Compound, Space group, Case, Theory, Result
Fe₇Ni₃(5 1 0) slab, C2/m, -, r²SCAN, work function 4.8 eV
SmCrS3, Pnma, (001) surface, r²SCAN+rVV10, surface energy 1.0 J/m2